First-principles data

Calculations on Li3Zn5Ag6 (Amm2) with PET-OMAD-S (machine-learned potential) yield a formation energy per atom of -0.15 eV/atom.